{"formula": "zinc indium selenide Zn₃In₂Se₆", "sg": "R3", "case": "point defect Al_Zn", "xc": "HSE06", "(1+/0) donor level above the valence band [eV]": 1.86, "(1+/0) donor level below the conduction band [eV]": 0.02}
{"formula": "(Bi₀.₉₆₆₅B₀.₀₃₃₅)₂Te₃", "sg": "R3̄m", "case": "random mixed crystal", "xc": "HSE06", "remark": "The cell didn't keep the structure that is given, since its atoms moved up to 1.2 Å from their sites, so its values are those of a distorted form", "theoretical band gap Eg [eV]": 1.0}
{"formula": "erbium ruthenium germanide Er₂Ru₃Ge₅", "sg": "Ibam", "case": "(110) face, top layer Er, then 2 Ge", "xc": "r²SCAN", "work function [eV]": 3.9}
{"formula": "HfSiO4", "sg": "I41/amd", "case": "B on Si's site next to Y on Hf's site", "xc": "HSE06", "remark": "shallow levels aren't counted", "highest stable charge state q_max [e]": 0, "most negative stable charge state [e]": -2}
{"formula": "ruthenium ditelluride", "sg": "Pa3̄", "case": "point defect V_Ru", "xc": "r2SCAN with HSE06 band edges", "remark": "further charges may be stable", "no-phonon line energy for hole trapping by the defect in charge state +1 [eV]": 0.48, "Franck–Condon relaxation energy on hole trapping by the +1 charge state [eV]": 0.12, "mean phonon energy ħω for hole capture at q = +1 [meV]": 18, "lower limit on the Huang–Rhys factor for hole capture by a center of charge +1": 6.5, "classical NMP hole-capture barrier (initial charge state +1) [eV]": 0.27, "vertical emission energy for radiative hole capture by the +1 state [eV]": 0.36}
{"formula": "orthorhombic lanthanum disulphide", "case": "point defect Hᵢ, under the most favorable growth conditions for the defect", "xc": "r2SCAN with HSE06 band edges", "E_form at the VBM (q = +1) [eV]": 0.08, "E_form at the VBM (q = 0) [eV]": 1.37, "E_form at the VBM (q = -1) [eV]": 2.89}
{"formula": "diamond cubic elemental silicon", "case": "C_Si–Sb_Si complex", "xc": "HSE06", "net magnetic moment of the defect with charge +1 [Bohr magnetons]": 0, "net magnetic moment of the defect with charge 0 [Bohr magnetons]": 1, "net magnetic moment of the defect with charge -1 [Bohr magnetons]": 0}
{"formula": "Ba₂As₂S₅", "sg": "Pca2₁", "case": "(210) face, top layer a half layer of As₂S₁₀, then AsS", "xc": "r2SCAN+rVV10", "γ_surf [J m-2]": 0.5}